First-principles data

r2SCAN meta-GGA run on A-lanthana, N incorporated on the O sublattice, net spin 0 μB at charge +5 and 1 μB at charge +4 (remark: an unsure charge correction) finished: mass-weighted displacement ΔQ between the charge states (+5/+4) = 3.43 amu^½ Å, largest displacement of an atom between the charge states (+5/+4) = 0.15 Å
r2SCAN meta-GGA run on trigonal Ni2Al3 (space group P-3m1, no. 164), B interstitial defect, another low site, B next to 3 Ni and 4 Al, host Al displaced off the lattice sites, 1.22 Å from the nearest ideal Al site finished: Bader charge of B = -0.87 e, Bader volume of B = 11.9 Å³
r2SCAN+rVV10//rev-vdW-DF2 run on AlHI* → AlH* + I* on the Al-terminated D0₂₃ ZrAl3(110) surface (remark: this method puts whole depositions too far uphill) finished: reaction energy (each species adsorbed separately) = -0.18 eV
optB88-vdW//rev-vdW-DF2 run on the reaction Ir(acac)(CO)2* → Ir(CO)2* + acac* on Ir(211) precovered with 5.5 H per nm², 1.82 nm² cell, acac: acetylacetonate (remark: the same calculation in rev-vdW-DF2 missed its lab check on clean surfaces' barriers; an adsorbed state may be short-lived) finished: activation barrier from the adsorbed reactant = 0.24 eV
rev-vdW-DF2 run on Ta_4/ML-MoTe2 (ML = monolayer), lowest form found, unreacted with the surface (remark: the same calculation in r2SCAN+rVV10 missed its lab check) finished: energy per atom relative to the bulk metal = 3.22 eV, binding energy per atom against free atoms (positive if bound) = 5.03 eV, energy to split into adsorbed clusters of 2 and 2 atoms = 5.38 eV
RPBE//rev-vdW-DF2 run on reaction Ni(acac)2* → Ni(acac)* + acac* on Al-terminated NiAl(100), acac: acetylacetonate (remark: this method puts whole depositions too far uphill) finished: reaction energy (each species adsorbed separately) = -0.91 eV
rev-vdW-DF2 run on subsurface interstitial F under the Sc-terminated ScSi(010) surface, axes c < a < b, the most weakly bound atom of an adsorbed layer of 5.2 F atoms/nm² (3 per cell), with the others left on the surface, most stable site up to 2.15 Å deep (remark: this method missed its lab check on pure metals) finished: energy relative to F on the surface = 2.71 eV
transition-state theory on r2SCAN+rVV10 run on InN(11-20) surface without adsorbates, reaction N2H4(g) → N2H3* + H* (dissociative adsorption; N2H3 goes to the In atom and H to the N atom) at two bonded surface atoms (bare In and bare N), 1.40 nm² cell (remark: this method missed its lab check on barriers; a higher saddle may lie on the way) finished: log10 of the rate constant of crossing the barrier in s⁻¹ (from the adsorbed state, 400 °C) = 4.7, log10 of the rate constant of crossing the barrier in s⁻¹ (from the adsorbed state, 550 °C) = 6.4, log10 of the rate constant of crossing the barrier in s⁻¹ (from the adsorbed state, 700 °C) = 7.5
r2SCAN meta-GGA run on amorphous In-Ga-Zn-O (In:Ga:Zn = 1:3:2), H atom (neighbours Zn at 1.56 Å (which has 3 O), Ga at 1.92 Å (4 O); nearest O at 2.34 and 2.48 Å) at interstitial H (charge -1; as H on metal; nearest metals Zn at 1.6 Å, Ga at 1.9 Å, Ga at 2.7 Å, Zn at 2.7 Å and Zn at 3.6 Å) (remark: such values missed their lab check, which had only other elements; a learned potential made the glass; usually not the lowest form at this charge) finished: quadrupole coupling C_Q of ²H = 0.066 MHz, field-gradient asymmetry η = 0.34
transition-state theory on r2SCAN+rVV10 run on hydrogenated amorphous silicon carbonitride (SiCN:H) with 21% H (modelled as Si46N32C26H28), reaction Si-N + H2 → Si-H + H-N of one molecule with one Si-N bond, at one 1.74 Å bond picked as typical, with the attacked Si bonded to 2 N and 2 C, and the leaving N to 3 Si at angles of 90° and 129° to the bond (remark: not checked against measurements; the glass is a bond-switching model; other bonds change too; this glass's gap and easiest reactions may be those of defects; may be several orders of magnitude too high; the highest of 2 saddles; the attacked bond doesn't fully break; no tunnelling or back reaction) finished: log10 of the rate constant in s⁻¹ (once the molecule is beside the bond, 25 °C) = -1.8, log10 of the rate per bond in s⁻¹ (in equilibrium with the gas at 1 bar, 25 °C) = -36.5
rev-vdW-DF2 run on SiCl4 adsorbed on silicon-terminated Mo3Si(110) after deposition of 8.9 at./nm² of silicon, 1.35 nm² cell finished: longest Cl-Si bond length within the adsorbate = 2.04 Å
HSE06 at r2SCAN's lattice run on bixbyite indium(III) oxide, complex formed by Sn incorporated on the In sublattice and N incorporated on the O sublattice, charge 0, C1 symmetry, local vibrational mode: the only one (remark: its lab check passed, but had no case like this) finished: harmonic wavenumber = 712 cm-1
r2SCAN+rVV10 run on layered hexagonal (held flat) GaN with Ca on 16.7% of the cation sites and Zr on 16.7% of the cation sites, clamped to the wurtzite phase's (0001) plane at +2% biaxial strain, one quasi-random Ga32Ca8Zr8N48 cell finished: effective coordination number of Ga = 3.4, mean bond length of Ga = 1.931 Å, effective coordination number of Ca = 4.5, mean bond length of Ca = 2.267 Å, effective coordination number of Zr = 4.2, mean bond length of Zr = 2.088 Å
LC-ωPBE-D3(BJ)/SMD//B3LYP-D4 run on the aqueous cleavage of the Si-N bond of Si(OH)3-NHSiH3 (a cluster model of silicon nitride) by OH⁻, 4 further explicit waters, etchant at 1 mol/L, associative path (remark: this method missed its lab check; in ωB97M-V/SMD it lies below a neighboring minimum, so is no barrier from that side) finished: Gibbs energy of the third transition state relative to the separated reactants (Si-N breaks and H transfer, 25 °C) = 28.8 kJ/mol
PBEsol (partly with r2SCAN force constants) + T-matrix and Boltzmann transport run on 4H-silicon carbide (space group P6_3mc, no. 186), Fe incorporated on the Si sublattice, 4H polytype, hexagonal (h) Si site, charge +2, 2 unpaired electrons, no free-carrier scattering, 1e20 defects/cm³ (remark: the same calculation in r2SCAN missed its lab check on dopants that give free carriers; the defect's scattering is probably a little low; leaves out scattering by the defect's spin or reorientation; from a small supercell, whose images affect the defect strongly; sensitive to a small gap between the defect's levels) finished: lattice thermal conductivity at 300 K (perpendicular to c) = 228 W/(m K), lattice thermal conductivity at 300 K (along c) = 205 W/(m K)
RPBE//rev-vdW-DF2 run on CHCCHCC(ads) → CHCCCC(ads) + H(ads) on RuAl(110) with mixed Al/Ru termination finished: activation barrier from the adsorbed reactant = 1.52 eV
r2SCAN+rVV10 run on Si2H6 on chlorinated monoclinic HfO2(-111) with 2.3 singly coordinated (terminal) and 6.9 bridging Cl per nm², coverage 0.76 per nm², intact (remark: not checked against measurements) finished: adsorption energy (negative if bound) = -0.29 eV
HSE06 hybrid DFT run on w-aluminum nitride, complex formed by Zn incorporated on the Al sublattice and Ga incorporated on the Al sublattice, charge 0, spin 1/2, about Cs symmetry, nucleus: Zn with 4 N at 1.96 to 2.21 Å, part of the defect, 2.21 Å from the atom with the most spin (remark: the isotropic part lacks core polarization) finished: isotropic ⁶⁷Zn hyperfine coupling a = -50.9 MHz, axial ⁶⁷Zn hyperfine coupling b (A∥ = a + 2b) = 8.97 MHz
r2SCAN meta-GGA run on amorphous InGaZnO4 (a-InGaZnO4), Ga atom (bonded to 4 O; 3.02 Å from the defect) at interstitial H (charge -1; as a hydroxyl; nearest metals Ga at 2.6 Å, Ga at 2.7 Å, In at 2.9 Å, Ga at 3.0 Å and Ga at 3.4 Å) (remark: not checked against measurements; a learned potential made the glass; metals trap two of the electrons, and in HSE06 such forms are almost never as stable as charge +1; includes a lasting rearrangement of the glass; without the cell's charged background, about 0.2 eV higher per unit of positive charge; with the core hole its sign may differ) finished: initial-state Ga 1s binding-energy shift (relative to its element's mean in the defect-free film) = 0.32 eV, initial-state Ga 1s binding-energy shift (relative to the same atom without the defect) = 0.08 eV
HSE06 hybrid DFT run on Ge on Si's site near the interface of HfO2/SiO2 on Si(001), 0.2 Å into the amorphous HfO2 from interface 2, the first interface of SiO2 with HfO2, at a site bonded to 4 O (remark: one site in one model) finished: net spin moment (charge state 0) = 0.00 μB, length of the Ge atom's shortest bond, to O (charge state 0) = 1.677 Å, intrinsic atomic orbital (IAO) charge of the Ge atom (charge state 0) = 1.60 e
r2SCAN+rVV10 run on amorphous ZnSnO3, reaction Zn-O + H2 → Zn-H + H-O of one molecule with one Zn-O bond, at one 2.07 Å bond picked as typical, with the attacked Zn bonded to 4 O, and the leaving O to 3 Zn and 1 Sn at angles of 80°, 109° and 125° to the bond (remark: a learned potential made the glass; other bonds change too; reducing the cations instead may be far more favourable; the energy may include a settling of the glass; a higher saddle may lie on the way) finished: zero-point correction to the transition-state energy (relative to the free gas and the empty glass) = 0.12 eV
HSE06 hybrid DFT run on H interstitial near the Ge(001) interface with HfO2, 0.2 Å into the amorphous HfO2 from interface 1, the upper (001) face of Ge against HfO2, bonded to 1 O at charge +1, bonded to 1 O at charge -1 (remark: one site in one model; shallow levels aren't counted; includes a wider rearrangement of the stack) finished: stable charge across the gap of Ge = 1 e
r2SCAN on HSE06 geometries run on wurtzite zinc(II) oxide, complex formed by Mg incorporated on the Zn sublattice and Ag incorporated on the Zn sublattice, charge 0, spin 1/2, about C1 symmetry, nucleus: O with 3 Zn at 1.95 to 1.96 Å and 1 Ag at 2.23 Å, 2.23 Å from the atom with the most spin finished: quadrupole coupling eQVzz/h of ¹⁷O = -1.51 MHz, net spin on the atom (in its Voronoi cell) = 0.117 electrons
r2SCAN meta-GGA run on amorphous In-Ga-Zn oxide (In:Ga:Zn = 3:1:2), O atom (bonded to 3 In and 1 Zn; 3.79 Å from the defect) at interstitial H (charge -1; as a hydroxyl; nearest metals Ga at 2.3 Å, In at 2.6 Å, In at 2.8 Å, In at 2.8 Å and Ga at 3.0 Å) (remark: such values missed their lab check; a learned potential made the glass; it may ionize in a larger cell; metals trap two of the electrons, and in HSE06 such forms are almost never as stable as charge +1) finished: quadrupole coupling C_Q of ¹⁷O = -2.64 MHz, field-gradient asymmetry η = 0.87